Calculated properties

amorphous In-Ga-Zn oxide (In:Ga:Zn = 3:1:2), Zn atom (neighbours O at 1.95, 1.95 and 2.03 Å; H at 1.66 Å; nearest metal Ga at 2.90 Å; 1.66 Å from the defect) at an O vacancy holding two H (charge 0; as two H on metals; the missing O was bonded to 1 In and 2 Zn; nearest metals Zn at 2.0 Å, In at 2.0 Å, Zn at 2.3 Å, In at 3.2 Å and Ga at 3.5 Å) by DFT-r2SCAN (remark: such values missed their lab check; a learned potential made the glass) => quadrupole coupling C_Q of ⁶⁷Zn 10.6 MHz, field-gradient asymmetry η 0.70